Task: estimate the MACE-MPA-0 (machine-learned potential) result for V₈Re (I4/mmm).
Answer: lowest optical phonon at the zone centre (negative if imaginary) 126.2 cm⁻¹